Computed values

According to r²SCAN+U, Ba3CaMo2O9 (space group C2) (at 300 K) has a lattice thermal conductivity within one 100 nm grain (a) of 1.9 W/(m K), a lattice thermal conductivity within one 100 nm grain (b) of 2.2 W/(m K) and a lattice thermal conductivity within one 100 nm grain (c) of 1.8 W/(m K).
According to DFT (r2SCAN), Ba3SrSb2O9 (space group No. 2) (T = 300 K) has a lattice thermal conductivity within one 100 nm grain (a) of 0.74 W/(m K), a lattice thermal conductivity within one 100 nm grain (b) of 0.76 W/(m K) and a lattice thermal conductivity within one 100 nm grain (c) of 0.78 W/(m K).